Computed values

Calculations on Na3MgH5 (P4/mbm) (ion: H, by: vacancy, directions: 1) with r²SCAN (on a learned potential's structures, which DFT didn't relax again where its forces were small, with any size correction from that potential's own relaxations) yield a H vacancy migration barrier of 0.14 eV.